Simulation summary

Q: What does PBEsol give for the band of the umbrella of CH3 bonded to C (one mode per cell) at the reacting site after the step O-SiMe3* + ZnEt2 → O-ZnEt* + SiMe3Et (earlier: SiMe3(NMe2) binds at O-H and loses NMe2 as HNMe2) on hydroxylated α-Al2O3(0001), with 15.3 bridging OH per nm² (1.4 nm² cell) (remark: not checked against measurements; another conformer than in r2SCAN+rVV10; the product may have lower forms; rough, from few k-points)?
A: The IIR per cell (in-plane, x + y) is 0.5 km/mol.